DD-PBE0 on HSE06 geometries gives the Al_Si–N_Si center in diamond cubic Si (charge -1, spin 1/2, about Cs symmetry, nucleus: Si with 4 Si at 2.35 to 2.36 Å, 5.84 Å from the atom with the most spin, mean of 2 alike) a spin density integrated over the atom's Voronoi cell of 0.019 electrons.

PBEsol on HSE06 geometries predicts that O on C's site next to P on Si's site in 4H-SiC [P63mc] (4H polytype, charge +2, spin 1/2, on the hexagonal site of C and the quasi-cubic site of Si, about Cs symmetry, nucleus: Si with 4 C at 1.87 to 1.92 Å, 3.09 Å from the atom with the most spin, mean of 2 alike) has a spin density integrated over the atom's Voronoi cell of 0.008 electrons.

DD-PBE0 on HSE06 geometries gives F on O's site next to interstitial H in monoclinic HfO2 [P21/c] (charge +1, spin 1/2, on the O site with 3 Hf at a mean 2.08 Å, about C1 symmetry, nucleus: Hf with 7 O at 2.03 to 2.29 Å, 3.53 Å from the atom with the most spin) (remark: this charge is never the stable one) a spin density integrated over the atom's Voronoi cell of 0.012 electrons.

r2SCAN on HSE06 geometries gives the Al_Si–Oᵢ center in beta-Si₃N₄ [P6₃/m] (charge +1, spin 1, about C1 symmetry, nucleus: Si with 4 N at 1.71 to 1.78 Å, 1.78 Å from the atom with the most spin) a spin density integrated over the atom's Voronoi cell of -0.003 electrons.